| crystal | symmetry | case | method | remark | result |
|---|---|---|---|---|---|
| germanium | - | substitutional Si complexed with substitutional Sn, at the measured lattice, charge 0, atom: Si with 3 Ge at 2.39 Å and 1 Sn at 2.55 Å, part of the defect | PBEsol ΔSCF on r2SCAN geometries | such values missed their lab check; one k-point can split like atoms by about 0.3 eV; the frozen core may make Si's shifts 10 to 20% too large | ΔE_B(Si 2p) relative to Si_Ge (q = 0) -0.13 eV |
| tetragonal TlPt5P | P4/mmm | r2SCAN-relaxed structure | r2SCAN+SOC + Boltzmann transport with a constant mean free path | not checked against measurements | transverse Lorentz-force magnetoresistance Δρ/ρ (mean over three axes, B × MFP = 100 T nm) 1.0 %; transverse Lorentz-force magnetoresistance Δρ/ρ (mean over three axes, B × MFP = 1000 T nm) 41 %; longitudinal orbital MR ratio [ρ(B) − ρ(0)]/ρ(0) at Bℓ = 100 T nm, three-axis mean 0.27 %; longitudinal orbital MR ratio [ρ(B) − ρ(0)]/ρ(0) at Bℓ = 1000 T nm, three-axis mean 11 % |
| a-Al2O3 slab with 7.2 surface OH per nm² | - | reaction O-H* + MoCl5 → O-MoCl4* + HCl at a full inhibitor layer of methanesulfonic acid (bound by MeSO3H + OH* → CH3SO3* + H2O; 3.6 per nm²), 1.11 nm² supercell | HSE06-D3(BJ)//r2SCAN+rVV10 | not checked against measurements; a surface atom is drawn up, over an unknown barrier; an unconfirmed saddle; one patch of a glass that a learned potential made; other bonds change too; the slab has a lower form | E_TS − E(separated reactants) 0.82 eV; transition-state energy relative to the adsorbed state 2.05 eV; transition-state energy difference between the inhibited and uninhibited surfaces (inhibited − uninhibited, each at its best site) 2.27 eV |
| the gas-phase reaction Be(NMe2)2 → Be(NMe2) + NMe2 | - | - | ωB97M(2)//PBE0-D3(BJ) | not checked against measurements | bond dissociation enthalpy at 298 K 423.4 kJ mol⁻¹ |